Simulation summary

compound, space group, case, method, remark, result, expt.
ZnPbSnSe3, P3m1, -, PET-MAD-S 1.6 (machine-learned potential), doubtful: it relaxed to a cell whose proportions differ from the given one's by over 8%, atomic volume 27 Å^3/atom, -
full-Heusler AlCo2Mn, -, -0.8% biaxial strain parallel to (001), WC, -, net magnetic moment μ 1.0 μB/atom, unstrained AlCo2Mn (Fm-3m): saturation moment per atom = 1 μB
2H-WTe2, P63/mmc, +0.8% biaxial strain in the (0001) plane, r2SCAN+rVV10, -, elastic strain energy 1.629 meV per atom; ⟨σ∥⟩ (tension positive) 1.255 GPa, -
IrLiS2, P-3m1, -, LDA (VWN), doubtful, effective mass of electrons 0.41 m₀, -
germanium(II) selenide, Pmn21, -, optB88-vdW, -, softest optical mode frequency at q = 0 (negative if unstable) 48.50 1/cm, -
SnAu, P2/m, -, LDA, -, density of electronic states g(E) within roughly 0.4 eV on either side of the Fermi level 0.404 states/eV per atom, -
Pb2CaSrTeSeS2, Pm, -, HSE06, -, atomic volume 29 Å^3/atom, -
GaInSc2O6, P-3m1, -, WC, -, directionally averaged hole effective mass (harmonic mean) 0.672 m₀, -
AlCdLiS3, Cm, -, SevenNet-0 (machine-learned potential), -, ΔHf -1.1 eV/atom, -
WTiB, Cmcm, -, r2SCAN+SOC, -, atomic volume 12 Å^3/atom, -
VInBiF6, P3, -, PBEsol+DMFT, -, max. long-lived d moment (PM state) 2.962 Bohr magnetons; largest instantaneous d-electron local moment 3.002 Bohr magnetons, -
Zr4AsC2S, P-6m2, -, MACE-MPA-0 (machine-learned potential), -, K0 157 GPa, -
Cd6SeS5, P-62m, -, WC, doubtful: it includes the strain energy of another functional's geometry, ΔHf -0.5 eV/atom, -
magnesium dicarbide, P42/mnm, -, vdW-DF3-opt1, -, softest optical mode frequency at q = 0 (negative if unstable) -109.2 1/cm, -
Ti4RhCu, Cmmm, -, HSE06, -, calculated energy band gap 0.0 eV, -
B2 MnNi, -, uniaxially strained by -1.6% along [110], PBEsol, -, calculated energy band gap 0.0 eV, "unstrained MnNi (L1_0, P4/mmm): band gap = 0 eV (a metal, no gap)"
Al5HfTaTi, P4/mmm, -, PBEsol+DMFT, -, calculated energy band gap 0.0 eV, -
RuMoTaV, P4mm, -, PBEsol, -, "orientation-averaged ρλ product 13.71 10⁻¹⁶ Ω m²; bulk resistivity × MFP, basal plane 13.86 10⁻¹⁶ Ω m²; bulk resistivity × MFP, c direction 13.43 10⁻¹⁶ Ω m²; ν_VRH 0.316; longitudinal wave velocity of the polycrystalline aggregate 5.771 km/s; polycrystalline transverse sound velocity 2.996 km/s", -
Cd3Mg2S5, R-3m, "(10-10) plane strained biaxially by +2%, remaining dimensions unchanged", PBEsol, -, softest optical mode frequency at q = 0 (negative if unstable) 44.73 1/cm, -
In4NAs3, Cm, -, PBEsol, -, ΔHf 0.0 eV/atom, -
rhombohedral Al4C3, R-3m, +1.12% shear strain between [1-100] and [0001], SevenNet-l3i5 (machine-learned potential), -, elastic strain energy 0.462 meV per atom; shear stress component 1.134 GPa, -
Sc3SeS2, Cmcm, -, HSE06, -, calculated energy band gap 0.0 eV, -
Ga2In5As7, I-4m2, -, r2SCAN, -, cell length a 4.227 Å; c 41.99 Å; ρ_calc 5.481 g/cm3; average nearest-neighbor distance 2.573 Å, -
Ni2PdGe4, R-3m, +3% biaxial strain parallel to (0001), PET-OMat-S (machine-learned potential), without LO-TO splitting, top zone-centre optical mode 248 1/cm, -